Calculated properties

formula & space group & theory & bulk modulus [GPa] \\
\hline
Ta3Sb & Pm-3n & DFT (r2SCAN) & 200 \\
BaB2Se4 & Cccm & r²SCAN+rVV10 & 39 \\